Q: What does r2SCAN+rVV10 give for a surface O atom (bonded to Si, and to Mo of the adsorbate; 0.3 Å below the adsorbate-free surface's top heavy atom) beside the adsorbed product of the step O-Mo(NtBu)2(NMe2)* → O-MoH(NtBu)2* + MeN=CH2 (earlier: Mo(NtBu)2(NMe2)2 binds at O-H and loses NMe2 as HNMe2) on α-cristobalite SiO2(101) surface with 4.9 single silanol groups per nm² (areal coverage of 0.61 per square nanometer) (remark: the product may have lower forms)?
A: The length of the O–Si bond is 1.60 Å and the O–Mo bond length to the adsorbate is 1.94 Å.